Computed values

| Crystal | Symmetry | Case | Method | Result |
|---|---|---|---|---|
| PdCs$_{2}$Sb$_{2}$ | Cmcm | (010) facet, 22.6 Å thick | DFT-PBEsol | ionization potential 2.46 eV |
| YPt5Pd2 | Pbam | Au substituting for Pd, 1 in 8 | MACE-MPA-0 (machine-learned potential) | substitution energy 0.20 eV |
| Pt$_{2}$Mg$_{3}$Ba$_{2}$ | C2/m | - | DFT-r2SCAN | lattice constant a 11.76 Å; lattice constant b 4.370 Å; lattice constant c 8.143 Å; density 6.603 g/cm³; mean distance to the nearest neighbour 2.898 Å; β of the conventional cell 117.5 ° |
| Cd4SSeTe2 | P-4m2 | neutral H interstitial, 32-atom cell, from the pure elements | DFT-PBEsol | formation energy 1.31 eV |
| Ga$_{6}$In$_{2}$P$_{7}$As | R3m | - | B1WC | theoretical widest gap near the Fermi level 1.734 eV; theoretical gap between filled and empty levels 1.734 eV |
| θ-alumina | - | H$_{\mathrm{O}}$ (site 1 of 3), dopant: H, 4.17% | DFT (LDA) | net spin moment of the cell 1 μB; largest spin moment on one atom 0.613 μB |
| HgAg$_{2}$GeS$_{3}$Se | Cm | Ga$_{\mathrm{Hg}}$, substitution level 1/4 | DFT-r2SCAN | lattice constant a 8.105 Å; lattice constant b 7.853 Å; lattice constant c 7.168 Å; mean distance from the doped site to its 4 nearest neighbours 2.374 Å; change in volume per atom -0.894 % |
| ZnPdLaGe$_{2}$ | I$\bar{4}$m2 | - | PET-OMAD-S (machine-learned potential) | formation energy -0.75 eV per atom |
| Na2HgSe2 | I4/mmm | neutral Hg vacancy, 25-atom cell | DFT-HSE06 | theoretical widest gap near the Fermi level 1.416 eV; theoretical gap between filled and empty levels 0.117 eV; net spin moment of the cell 2 μB; largest spin moment on one atom 0.504 μB |
| Ga$_{4}$InAs$_{4}$Sb | Imm2 | (100) facet, 6.2 Å thick | PET-OMAD-S (machine-learned potential) | surface energy 0.59 J/m² |
| KLiO | Cmce | (001) surface, 9.6 Å film | PET-OMat-S (machine-learned potential) | surface energy 0.71 J/m² |
| CuNi | I4$_{1}$/amd | (001) facet, 12.2 Å thick | DFT-PBEsol | mean distance to the nearest neighbour 2.445 Å; distance between the film's outermost nuclei 10.46 Å; shortest distance between two atoms 2.404 Å |